r2SCAN meta-GGA run on cubic zirconium monocarbide, +1.6% (110) biaxial strain finished: density ρ = 6.394 g/cm^3, average nearest-neighbor distance = 2.367 Å, shortest C–neighbor distance in the first coordination shell = 2.367 Å, distance from C to its farthest first-shell neighbor = 2.394 Å, out-of-plane strain ε⊥ for the (110) orientation = -0.765 % [observed: unstrained ZrC (face-centred cubic, Fm-3m): density 6.66 g/cm³ (ceramic)]
DFT (PBE) run on trigonal GeSi4C5 (P3m1) finished: density ρ = 3.757 g/cm^3, average nearest-neighbor distance = 1.904 Å, cell length a = 3.126 Å, unit-cell edge length c = 12.80 Å, ⟨dNN⟩ (Ge site, 4-fold coordination) = 1.955 Å
DFT (PBEsol) run on rhombohedral Ag4PbP10 (R3m) finished: density ρ = 5.130 g/cm^3, average nearest-neighbor distance = 2.293 Å, cell length a = 7.533 Å, unit-cell edge length c = 18.74 Å, average first-shell bond length around the Ag site = 2.428 Å
DFT (PBE) run on NbSiC2 (P3m1) finished: density ρ = 4.875 g/cm^3, average nearest-neighbor distance = 1.974 Å, cell length a = 3.218 Å, ⟨dNN⟩ (Nb site, 4-fold coordination) = 2.076 Å
DFT (PBE) run on orthorhombic CoNiAl2 (Pmmm) finished: density ρ = 5.986 g/cm^3, average nearest-neighbor distance = 2.484 Å
DFT (PBEsol) run on tetragonal TiWO5 (I4mm) finished: density ρ = 4.268 g/cm^3, average nearest-neighbor distance = 1.843 Å, cell length a = 5.127 Å, unit-cell edge length c = 9.227 Å, ⟨dNN⟩ (Ti site, 5-fold coordination) = 1.885 Å
rev-vdW-DF2 run on tetragonal Pb2OTe (P-4m2) finished: density ρ = 8.786 g/cm^3, average nearest-neighbor distance = 2.932 Å, cell length a = 5.052 Å, unit-cell edge length c = 4.131 Å, ⟨dNN⟩ (Te site, 4-fold coordination) = 2.932 Å
DFT (PBE) run on rhombohedral Li2TaVO6 (R3) finished: density ρ = 5.506 g/cm^3, average nearest-neighbor distance = 1.865 Å, cell length a = 5.104 Å, unit-cell edge length c = 13.70 Å, ⟨dNN⟩ (V site, 6-fold coordination) = 1.928 Å